First-principles data

Q: What does HSE06 at r²SCAN's lattice give for a pair made of Be in an interstitial position and B substituting for Ga in hexagonal GaN (Cs geometry, charge q = +2)?
A: The d$_{min}$(B–N) at the defect is 1.460 Å and the d$_{min}$(Be–N) at the defect is 1.649 Å.

Q: What does HSE06 at r²SCAN's lattice give for a pair made of Mg substituting for Al and B substituting for Al in wurtzite AlN (P6$_3$mc) (C1 geometry, q = -1)?
A: The d$_{min}$(B–N) at the defect is 1.588 Å.